Computed values

Crystal, Space group, Case, Functional, Remark, Result
Hf2VTiN4, Pmm2, on the lattice of Hf2ZrTiN4, PBEsol+DMFT, -, largest local d moment surviving at long times in the paramagnet 1.995 μB; largest unscreened (instantaneous) d-shell local moment 2.455 μB
AgCu2InSe4, I-42m, on the lattice of AgCd2InSe4, PBEsol+DMFT, -, largest local d moment surviving at long times in the paramagnet 0.027 μB; largest unscreened (instantaneous) d-shell local moment 0.382 μB; mass enhancement m*/m 1.007
V3C2N, Immm, +1.5% biaxial strain in the (001) plane, PBEsol+DMFT, -, largest local d moment surviving at long times in the paramagnet 0.211 μB; largest unscreened (instantaneous) d-shell local moment 1.750 μB; mass enhancement m*/m 1.292
NbSn3S7Se, P3m1, -, PBEsol+DMFT, -, largest local d moment surviving at long times in the paramagnet 0.285 μB; largest unscreened (instantaneous) d-shell local moment 1.696 μB; mass enhancement m*/m 1.209
FeAs2O, Pmc21, -1.2% uniaxial strain along [100], PBEsol+DMFT, -, largest local d moment surviving at long times in the paramagnet 3.761 μB; largest unscreened (instantaneous) d-shell local moment 3.803 μB
YFe2GeSi, I4mm, -, PBEsol+DMFT, -, largest local d moment surviving at long times in the paramagnet 0.439 μB; largest unscreened (instantaneous) d-shell local moment 1.754 μB; mass enhancement m*/m 1.505
NiMo3Se8, R-3, -, PBEsol+DMFT, -, largest local d moment surviving at long times in the paramagnet 1.422 μB; largest unscreened (instantaneous) d-shell local moment 2.210 μB
FeCuZn6, P4/mmm, -, PBEsol+DMFT, not the ground state, largest local d moment surviving at long times in the paramagnet 1.629 μB; largest unscreened (instantaneous) d-shell local moment 2.080 μB; mass enhancement m*/m 5.364
MoPtO4, I41md, -, PBEsol+DMFT, -, largest local d moment surviving at long times in the paramagnet 1.292 μB; largest unscreened (instantaneous) d-shell local moment 1.971 μB
MnGa4, Im-3m, -1% biaxial strain in the (001) plane, PBEsol+DMFT, -, largest local d moment surviving at long times in the paramagnet 0.670 μB; largest unscreened (instantaneous) d-shell local moment 1.992 μB; mass enhancement m*/m 1.696
TaV2MoO6, R3, at 5 GPa, PBEsol+DMFT, -, largest local d moment surviving at long times in the paramagnet 2.686 μB; largest unscreened (instantaneous) d-shell local moment 2.841 μB
TiSnS2Se2, C2, -, PBEsol+DMFT, -, largest local d moment surviving at long times in the paramagnet 0.000 μB; largest unscreened (instantaneous) d-shell local moment 1.476 μB